First-principles data

## Ta3GaGe5 (C2), (201) surface, slab: large
r2SCAN results
r2SCAN-calculated hydrogen adsorption energy ΔE_H: -0.42 eV
r2SCAN-calculated nitrogen adsorption energy ΔE_N: -1.13 eV
hydrogen adsorption energy minus nitrogen adsorption energy with the r2SCAN meta-GGA functional: 0.71 eV

## Ir10Cu2Au16Be12Cd2Al3 (Cm), (010) surface
r2SCAN results
r2SCAN-calculated hydrogen adsorption energy ΔE_H: 0.08 eV
r2SCAN-calculated oxygen adsorption energy ΔE_O: 2.02 eV
hydrogen adsorption energy minus oxygen adsorption energy with the r2SCAN meta-GGA functional: -1.95 eV

## gersdorffite (NiAsS) (P213), (100) surface, slab: large
r2SCAN results
r2SCAN-calculated hydrogen adsorption energy ΔE_H: 0.02 eV
adsorption energy of CO calculated with the r²SCAN functional: -0.73 eV
ΔE(H*) − ΔE(CO*) computed with r2SCAN: 0.74 eV

## (101) Y6ThSe8 surface (Cmmm), slab: large
r2SCAN results
r2SCAN-calculated hydrogen adsorption energy ΔE_H: -0.18 eV

## (0001) Ta3MoS6 surface (P63/mcm), slab: large
r2SCAN results
r2SCAN-calculated hydrogen adsorption energy ΔE_H: -0.53 eV

## (112) TiTaAl6 surface (P4/mmm), slab: large
r2SCAN results
r2SCAN-calculated hydrogen adsorption energy ΔE_H: -0.65 eV

## (11-20) YMnGe surface (P-62m)
r2SCAN results
r2SCAN-calculated hydrogen adsorption energy ΔE_H: -1.00 eV
r2SCAN-calculated nitrogen adsorption energy ΔE_N: -2.27 eV
hydrogen adsorption energy minus nitrogen adsorption energy with the r2SCAN meta-GGA functional: 1.27 eV

## IrGa2 (Fm-3m), (111) surface
r2SCAN results
r2SCAN-calculated hydrogen adsorption energy ΔE_H: -0.34 eV